Calculated properties

r2SCAN predicts that AuSbAs in P2_13, cubic has a volume of 23 Å3/atom. r2SCAN gives Cu4In3Sn3 in P3m1 a volume of 20 Å3/atom. PBEsol gives CrZrSi4C6 in Pmm2, orthorhombic (-2% uniaxial strain along [001]) a volume of 11 Å3/atom. SevenNet-l3i5 (machine-learned potential) gives Cu10Ag4PtNi in Pm, monoclinic (-3% uniaxial strain along [001]) a volume of 14 Å3/atom.